Simulation summary

Hf₂Si₃GeN₈ (Cm, #8) / PBEsol (remark: doubtful) / E_form: -0.97 eV/atom
Pt2Pd3 (C2/m) / MACE-MPA-0 (machine-learned potential) / E_form: -0.03 eV/atom